Simulation summary

1. UAg2Si2 (No. 139): hybrid DFT (HSE06) (remark: doubtful; without LO-TO splitting) highest-frequency Γ mode without LO–TO splitting 453 cm⁻¹
2. Co6Cu3AlIn2 (No. 12): DFT (r2SCAN) (remark: doubtful; without LO-TO splitting) highest-frequency Γ mode without LO–TO splitting 340 cm⁻¹
3. PuSe (No. 221): optB86b-vdW (remark: without LO-TO splitting) highest-frequency Γ mode without LO–TO splitting 120 cm⁻¹
4. Al5GaP5As (Pmm2): GFN1-xTB (tight binding) (remark: without LO-TO splitting) highest-frequency Γ mode without LO–TO splitting 419 cm⁻¹
5. Mg4Co2NiZn (No. 166): SevenNet-l3i5 (machine-learned potential) (remark: without LO-TO splitting) highest-frequency Γ mode without LO–TO splitting 278 cm⁻¹
6. W6Cu7 (No. 166): EAM (force field) (remark: without LO-TO splitting) highest-frequency Γ mode without LO–TO splitting 362 cm⁻¹
7. CaRhN (P42/mmc): DFT (PBEsol) (remark: without LO-TO splitting) highest-frequency Γ mode without LO–TO splitting 852 cm⁻¹
8. USb2 (No. 205): PET-OMat-S (machine-learned potential) (remark: without LO-TO splitting) highest-frequency Γ mode without LO–TO splitting 138 cm⁻¹
9. Ti2Pt3Ni3 (No. 47): EAM (force field) (remark: without LO-TO splitting) highest-frequency Γ mode without LO–TO splitting 291 cm⁻¹
10. Pt2CoSi (No. 69): PET-OMat-S (machine-learned potential) (remark: without LO-TO splitting) highest-frequency Γ mode without LO–TO splitting 359 cm⁻¹
11. Ta3TiC2Pb2 (No. 156): hybrid DFT (HSE06) (remark: without LO-TO splitting) highest-frequency Γ mode without LO–TO splitting 670 cm⁻¹
12. Mn3FeAl4 (No. 123): PET-OMat-S (machine-learned potential) (remark: doubtful: it relaxed to a cell whose proportions differ from the given one's by over 8%; without LO-TO splitting) highest-frequency Γ mode without LO–TO splitting 343 cm⁻¹
13. HfV2N (No. 129): DFT (PBEsol) (remark: without LO-TO splitting) highest-frequency Γ mode without LO–TO splitting 548 cm⁻¹
14. Co5Pt4Ni (Pmmm): MACE-MPA-0 (machine-learned potential) (remark: without LO-TO splitting) highest-frequency Γ mode without LO–TO splitting 241 cm⁻¹
15. LuPt5 (No. 191): PET-OMat-S (machine-learned potential) (remark: without LO-TO splitting) highest-frequency Γ mode without LO–TO splitting 246 cm⁻¹
16. Cd7BeS7Se (No. 160): SevenNet-l3i5 (machine-learned potential) (remark: without LO-TO splitting) highest-frequency Γ mode without LO–TO splitting 550 cm⁻¹
17. K2GaH5 (No. 123): PET-OMat-S (machine-learned potential) (remark: without LO-TO splitting) highest-frequency Γ mode without LO–TO splitting 1397 cm⁻¹
18. Ti4FeZn (No. 123): DFT (PBEsol) (remark: without LO-TO splitting) highest-frequency Γ mode without LO–TO splitting 339 cm⁻¹
19. C10H16N2O3Se4 (No. 15): rVV10 (remark: without LO-TO splitting) highest-frequency Γ mode without LO–TO splitting 3134 cm⁻¹
20. K2Sb2SSe3 (No. 1): SevenNet-l3i5 (machine-learned potential) (remark: without LO-TO splitting) highest-frequency Γ mode without LO–TO splitting 293 cm⁻¹
21. AlGa2N2P (No. 44): DFT (PBEsol) (remark: without LO-TO splitting) highest-frequency Γ mode without LO–TO splitting 649 cm⁻¹
22. LaGa2 (P6/mmm): DFT (PBEsol) (remark: without LO-TO splitting) highest-frequency Γ mode without LO–TO splitting 249 cm⁻¹
23. AlCoNi2C (No. 123): PET-OMat-S (machine-learned potential) (remark: without LO-TO splitting) highest-frequency Γ mode without LO–TO splitting 643 cm⁻¹
24. FePd6Ni (No. 123): EAM (force field) (remark: without LO-TO splitting) highest-frequency Γ mode without LO–TO splitting 228 cm⁻¹
25. MgIn2Te4 (Ama2): MACE-MPA-0 (machine-learned potential) (remark: without LO-TO splitting) highest-frequency Γ mode without LO–TO splitting 250 cm⁻¹
26. FeCoNi3 (Imm2): EAM (force field) (remark: without LO-TO splitting) highest-frequency Γ mode without LO–TO splitting 298 cm⁻¹
27. TiVCu (No. 65): PET-OMat-S (machine-learned potential) (remark: without LO-TO splitting) highest-frequency Γ mode without LO–TO splitting 315 cm⁻¹
28. Sn3Te4 (C2/m): hybrid DFT (HSE06) (remark: without LO-TO splitting) highest-frequency Γ mode without LO–TO splitting 169 cm⁻¹
29. Fr2KInCl6 (Fm-3m): PET-MAD-S 1.6 (machine-learned potential) (remark: without LO-TO splitting) highest-frequency Γ mode without LO–TO splitting 285 cm⁻¹
30. AgCuCoSn (Pmmm): DFT (PBEsol) (remark: without LO-TO splitting) highest-frequency Γ mode without LO–TO splitting 218 cm⁻¹
31. Ba2TlSbO6 (P4/mmm): MACE-MPA-0 (machine-learned potential) (remark: without LO-TO splitting) highest-frequency Γ mode without LO–TO splitting 649 cm⁻¹
32. HfPdCu (I4mm): DFT (PBEsol) (remark: without LO-TO splitting) highest-frequency Γ mode without LO–TO splitting 197 cm⁻¹